[r2SCAN] ScHf₂Ni₄Ge₄ (space group No. 71): interband part of Im ε(ω) at a photon energy of 0.5 eV = 28, interband part of Im ε(ω) at a photon energy of 0.75 eV = 25, interband part of Im ε(ω) at a photon energy of 1 eV = 22, interband part of Im ε(ω) at a photon energy of 1.25 eV = 24, interband part of Im ε(ω) at a photon energy of 1.5 eV = 22, interband part of Im ε(ω) at a photon energy of 2 eV = 19
[r2SCAN shifted to the HSE06 gap] ordered Cs₁.₅Rb₀.₅MgPb (space group No. 6): n∞ = 3.40, ε∞ = 11.6, refractive index at 589 nm = 2.39, double refraction at long wavelengths = 0.660, birefringence (λ = 589 nm) = 0.445, direct absorption onset at α = 1 μm⁻¹ = 0.71 eV